DFT-HSE06 run on wurtzite GaN (P6_3mc, #186), pair made of a Fe atom occupying a Ga lattice site and a N vacancy defect, charge +2, spin 2, about Cs symmetry, nucleus: Ga with 4 N at 1.93 to 1.96 Å, 3.21 Å from the atom with the most spin, mean of 2 alike (remark: the isotropic part lacks core polarization) finished: Fermi contact term for ⁶⁹Ga = 14.1 MHz, axial hyperfine coupling constant b of ⁶⁹Ga (with A∥ = a + 2b) = 1.29 MHz
PBEsol on HSE06 geometries run on InGaZnO4 (P2/m, #10), Cr atom occupying a Ga lattice site, Ga and Zn ordered in rows, charge +1, spin 1, about Cs symmetry, nucleus: Ga with 4 O at 1.87 to 1.88 Å, 3.18 Å from the atom with the most spin (remark: the isotropic part lacks core polarization) finished: Fermi contact term for ⁶⁹Ga = 42.3 MHz, axial hyperfine coupling constant b of ⁶⁹Ga (with A∥ = a + 2b) = 1.40 MHz
DFT-HSE06 run on monoclinic Ga2O3, N atom occupying an O lattice site, charge +2, spin 1/2, on the O site with 3 Ga at a mean 1.91 Å, about C1 symmetry, nucleus: Ga with 3 O at 1.81 to 1.84 Å and 1 N at 1.95 Å, 1.95 Å from the atom with the most spin (remark: the isotropic part lacks core polarization) finished: Fermi contact term for ⁶⁹Ga = -86.3 MHz, axial hyperfine coupling constant b of ⁶⁹Ga (with A∥ = a + 2b) = 3.23 MHz